| formula | space group | system | functional | remark | result |
|---|---|---|---|---|---|
| InGaZnO4 (amorphous, quench rate = 270 K/ps) | - | O atom (bonded to 1 In, 1 Ga and 1 Zn at 1.82 to 2.11 Å), sample 6, generated by quenching, no defect introduced | LAK on r²SCAN geometries | such values missed their lab check; a learned potential made the glass | ¹⁷O C_Q 5.05 MHz |
| LuGa3 | Pm-3m | (110)-oriented single crystal, current in the (110) plane at 90° to [001], completely diffuse boundary scattering at the surfaces | r²SCAN + a Boltzmann size-effect model | not checked against measurements; its bulk resistivity comes from a calculation that missed its lab check | 295 K resistivity of a square nanowire, 5 nm × 5 nm cross-section 28.6 uOhm cm; 295 K resistivity of a square nanowire, 10 nm × 10 nm cross-section 20.7 uOhm cm; 295 K resistivity of a square nanowire, 20 nm × 20 nm cross-section 16.6 uOhm cm |
| In4AsP3 | P-43m | Ru interstitial, chemically ordered alloy | DD-RSH-CAM | - | nearest-neighbour distance dNN of Ru (neighbour: P), charge +2 2.44 Å; nearest-neighbour distance dNN of Ru (neighbour: P), charge +1 2.36 Å; nearest-neighbour distance dNN of Ru (neighbour: P), charge 0 2.45 Å |
| aqueous conversion of [Fe(C2H8NO)2(OH)2(H2O)2]³⁺ (octahedral, sextet, ligand bound by 2 alcohol OH, protonated at amine N ×2 and coordinated alcohol O ×2) to [Fe(C2H7NO)(C2H8NO)(OH)(H2O)3]³⁺ (octahedral, sextet, ligand bound by 1 alcohol O and 1 alcohol OH, protonated at amine N ×2 and coordinated alcohol O) | - | balanced by liquid water; ligand, in any protonation state: ethanolamine | ωB97M-V/SMD//B3LYP-D4 with 12 explicit outer waters and a learned potential's vibrations | not checked against measurements; unsure by about 10 kJ/mol | Gibbs energy change under standard-state conditions at 25 °C 2.0 kJ/mol |